[PET-OMAD-S (machine-learned potential)] tetragonal AgAu₂In (space group P4/mmm) (remark: doubtful: it relaxed to a cell whose proportions differ from the given one's by over 8%): mean atomic volume = 17.9 Å³ per atom
[r2SCAN] triclinic AgCdCuSSe₃Sn (space group P1): frequency of the highest optical mode at Γ in the computed cell = 300.6 cm^-1, ΔE_mix vs. I4̄ AgCuCdSnSe₄ and I4̄ AgCuCdSnS₄ = 1.427 meV per atom
[PET-OMat-S (machine-learned potential)] tetragonal PdTa (space group P4/nmm), (001) in-plane biaxial strain of +3%, no out-of-plane cell relaxation: lowest optical phonon frequency at Γ (imaginary shown as negative) = 109.3 cm^-1
[PBEsol] cubic ruthenium aluminide (RuAl) (space group P2₁3): e-ph coupling constant = 0.421, electronic mean free path ℓ at room temperature = 3.134 nm
[PBEsol] Mg3Zn2Te5 (space group I-4m2): ΔHf = -0.63 eV per atom
[HSE06+D3(BJ)] monoclinic BiSbSeTe₂ (space group P2/m): theoretical band gap = 0.20 eV
[DD-r2SCANH] monoclinic Cl₈Mg₃Zn (space group C2): theoretical band gap = 8.88 eV
[HSE06] tetragonal Al₂GaInN₄ (space group P4̄2m), biaxial ε∥ = +1.6%, (110) plane: theoretical direct band gap = 2.873 eV
[r2SCAN-L] trigonal As₂Ga₅N₆Sb₃ (space group P3m1) (remark: doubtful: it includes the strain energy of another functional's geometry): ΔHf = 0.06 eV per atom
[HISS] Na2HgSiTe4 (space group I-42m) (remark: without LO-TO splitting): highest optical phonon frequency at Γ = 390 cm^-1
[CAM-B3LYP] rhombohedral CuLuS₂ (space group R3̄m): theoretical direct band gap = 5.815 eV
[PBEsol] tetragonal Co₂Si₃W (space group P4̄m2): isotropic shear modulus μ (Hill approximation) = 108.6 GPa, aggregate Young's modulus Y (VRH) = 279.0 GPa, elastic constant C11 = 387.2 GPa, elastic constant C12 = 108.7 GPa, elastic constant C13 = 145.6 GPa, elastic constant C33 = 366.0 GPa
[GLLB-SC] 2H-ScCuO2 (space group P63/mmc), -1% uniaxial strain along [0001]: theoretical band gap = 4.57 eV; vs measured: unstrained ScCuO2 (phase not stated): optical gap 3.3 eV
[PBEsol+D3] monoclinic AsClS (space group P2₁/m): mean atomic volume = 22.0 Å³ per atom
[r2SCAN] RhCu5 (space group Cmmm) (remark: without LO-TO splitting): highest optical phonon frequency at Γ = 256 cm^-1
[r2SCAN] tetragonal Au₂GeSe₄Zn (space group I4̄2m) (remark: without LO-TO splitting): highest optical phonon frequency at Γ = 254 cm^-1